Simulation summary

CuZn₂AlS₄ (I-42m, no. 121) was studied in HSE06 hybrid DFT, where its calculated lowest direct bandgap equals 3.09 eV.
Within r2SCAN meta-GGA, the (013) surface of Ta4BeB3 (Amm2) is found to have a surface energy of 3.71 J m-2.
Within r2SCAN meta-GGA, the (1 0 0) surface of elpasolite Rb₂NaBiF₆ is found to have a surface energy of 0.26 J m-2.
Ca₂RuO₄ (P2₁/c, no. 14) was studied in r2SCAN meta-GGA, where its rigidity modulus equals 44 GPa and its Young modulus equals 119 GPa.
Within r2SCAN meta-GGA, Ti6SiN4 (Cmcm) is found to have a formation energy per atom of -1.62 eV per atom.
IrPS (P2₁3, no. 198) was studied in HSE06 hybrid DFT, where its calculated lowest direct bandgap equals 3.21 eV, its calculated density equals 9.46 g/cm³ and its decomposition energy (negative if stable) equals 13 meV/atom. Measurements on IrPS (pyrite type) find a density of 9.4 g/cm³ (298 K, X-ray density).
TiTa₂Fe₈Al (P3m1, no. 156) was studied in r2SCAN meta-GGA, where its volume per atom equals 13.2 A^3/atom.
Within r2SCAN meta-GGA, NaBa₃SbO₆ (R-3c, no. 167) is found to have a formation energy per atom of -2.52 eV per atom.
Within r²SCAN+rVV10, the (010) surface of LaMg2Ni (Cmcm) (no spin) is found to have an electron work function of 2.75 eV.
Within r2SCAN meta-GGA, PdAl2 (Fm-3m) is found to have a volume per atom of 17.1 A^3/atom.
RbGe₃As₃ (Pnma, no. 62) was studied in r²SCAN+rVV10, where its bulk modulus K equals 24 GPa.
La2RhSi3 (P6/mmm) was studied in r2SCAN meta-GGA, where its rigidity modulus equals 60 GPa and its Young modulus equals 150 GPa.
Within r2SCAN meta-GGA, the (1 1 1) surface of Zr₂Co₂Zn (P4/mbm, no. 127) is found to have a surface energy of 1.91 J m-2.
Ta2Co21B6 (Fm-3m) was studied in r2SCAN meta-GGA, where its total magnetic moment per atom equals 0.86 μB/atom.
Within PBEsol+DMFT at 600 K, ZnV₂O₆ (Pbcn, no. 60) is found to have a minimum of the magnetic-ion character at the VBM and at the CBM (DMFT, 0 if gapless or if the gap is set by a wide band) of 0.00 %.
Within r²SCAN+U, AcVO4 (I41/amd) is found to have a bulk modulus K of 106 GPa.